Simulation summary

crystal & symmetry & theory & bulk modulus [GPa] \\
\hline
TaNb2C3 & Immm & DFT-r2SCAN & 321 \\